Computed values

When a Pd substitutional on Cu in Rh$_2$PtCuAl$_8$ in No. 21 (substituted fraction x = 1/4) is calculated with DFT-r2SCAN, the substitutional energy is -1.12 eV. When the (110) facet of YScN$_2$ in No. 141 (film thickness 6.6 Å) is calculated with DFT (LDA), the E$_{vac}$ − E$_{CBM}$ is 2.45 eV. We ran DFT-PBEsol on a (110) film of Zr2NbIn (about 12 Å thick, with Al for the outermost In) and found that its density of electronic states g(E) within roughly 0.2 eV on either side of the Fermi level is 1.181 states/eV per atom. We ran MACE-MPA-0 (machine-learned potential) on the (110) facet of TiCrIrZn in No. 216 (film thickness 10.7 Å) and found that its E$_{surf}$ is 1.90 J m-2. When BaBrI in No. 189 is calculated with AM05, the single-crystal elastic constant C33 is 39.27 GPa, the single-crystal elastic constant C44 is 16.35 GPa, the polycrystalline Poisson's ratio ν (Hill average) is 0.289, the polycrystalline longitudinal elastic wave velocity v$_l$ is 2.982 km s⁻¹, the transverse sound velocity v$_t$ of the polycrystalline aggregate is 1.624 km s⁻¹ and the Θ$_D$ (elastic) is 162.1 K. When a neutral Se vacancy (site 7 of 8) in PtSnTa$_2$Se$_8$ in No. 156 (cell size N$_{atoms}$ = 36) is calculated with r²SCAN+D3(BJ), the average outward movement of the atoms coordinating the defect site is 0.405 Å and the largest atomic shift in the host crystal is 0.439 Å. When the (101) facet of tetragonal silver tantalate (film thickness 8.0 Å) is calculated with DFT-HSE06, the ionization energy is 7.25 eV. We ran PET-OMAD-S (machine-learned potential) on the (11$\bar{2}$0) facet of Ti$_2$GaC in No. 160 (film thickness 6.1 Å) and found that its E$_{surf}$ is 2.36 J m-2. We ran r²SCAN+D3(BJ) on BaRh$_2$F$_{12}$ in No. 2 and found that its unit-cell parameter a is 4.872 Å, its lattice constant b is 4.934 Å, its unit cell dimension c is 8.817 Å, its density is 4.620 g/cc, its nearest-neighbor distance averaged over all atoms is 1.921 Å and its average spacing between adjacent layers is 8.607 Å. When Sc$_2$GeTe in No. 194 is calculated with DFT-r2SCAN, the calculated band-gap energy is 0.00 eV. We ran DFT-r2SCAN on neutral interstitial Ge in MgAl$_2$GeN$_4$ in No. 6 (32 atoms per supercell, pure elements as reference) and found that its defect formation energy is 8.58 eV. When Ru substituting for Ir in IrSn in P-3m1 (1 in 18) is calculated with SevenNet-l3i5 (machine-learned potential), the substitutional energy is 0.45 eV. When Cs$_4$RhO$_4$ in No. 12 is calculated with DFT-HSE06, the calculated band-gap energy is 2.39 eV. When a neutral Zn vacancy (site 5 of 5) in Ca$_2$PdZn$_7$ in No. 115 (cell size N$_{atoms}$ = 30) is calculated with AM05, the density of electronic states g(E) within roughly 0.4 eV on either side of the Fermi level is 0.397 states/eV per atom. We ran rVV10 on a nanosheet of UO$_2$F$_2$ (uranyl difluoride) in No. 166 (4 ML) and found that its m$_h$* (harmonic average over directions) is 7.024 m_0. When a neutral Nb vacancy in LiSc$_2$NbO$_6$ in No. 146 (cell size N$_{atoms}$ = 40) is calculated with DFT (LDA), the net μ$_{spin}$ per cell is 5 Bohr magnetons and the largest local spin magnetic moment μ$_{spin}$ is 0.665 Bohr magnetons.